Q: What does r2SCAN+rVV10 give for LuPd(110) on top of iridium oxide (110)?
A: The ideal work of separation (W_sep) is 4.17 J/m^2, the shortest distance across the interface is 2.12 angstrom and the work function difference (LuPd minus IrO₂) is -2.60 eV.

Task: estimate the r2SCAN+rVV10 result for F-43m ZnTe(110) on R-3c LaAlO3(11-20).
Answer: ideal work of separation (W_sep) 0.693 J/m^2, shortest distance across the interface 1.97 angstrom and interfacial dipole energy 0.899 eV

Task: estimate the r2SCAN+rVV10 result for Pb(111) on Al2O3(100) (β-gallia structure) (remark: this method failed a lab check: a work of adhesion's change between two substrates).
Answer: separation work 0.370 J/m^2, interfacial work of adhesion (bounded above by 2γ of the metal) 0.374 J/m^2 and Young–Dupré contact angle 101 degrees
As measured, Pb on Al2O3 (α) has a work of adhesion of 0.19 J/m² ((0001) face, liquid metal, in Ar + H2, sessile drop contact angle).

Q: What does r2SCAN+rVV10 give for P-4m2 AlInP2(100) [zincblende (110)] on Pa-3 RuSe2(100)?
A: The ideal work of separation (W_sep) is 1.26 J/m^2, the shortest distance across the interface is 2.42 angstrom and the interfacial dipole energy is 0.262 eV.

Q: What does r2SCAN+rVV10 give for titanium nitride (100) on top of Ca₂PI(101̄4) (remark: this method failed a lab check: work of separation)?
A: The ideal work of separation (W_sep) is 0.696 J/m^2.

Q: What does r2SCAN+rVV10 give for iridium monosilicide (011) on top of beryllium oxide (101̄0) (remark: this method failed a lab check: work of separation)?
A: The ideal work of separation (W_sep) is 0.887 J/m^2.

Task: estimate the r2SCAN+rVV10 result for calcium telluride (100) on top of silicon(110), lattice match 3.
Answer: ideal work of separation (W_sep) 0.685 J/m^2, shortest distance across the interface 2.67 angstrom and interfacial dipole energy -1.64 eV

Task: estimate the r2SCAN+rVV10 result for sodium yttrium sulfide (101̄4) on top of germanium(100).
Answer: ideal work of separation (W_sep) 0.971 J/m^2, shortest distance across the interface 2.44 angstrom and interfacial dipole energy -1.47 eV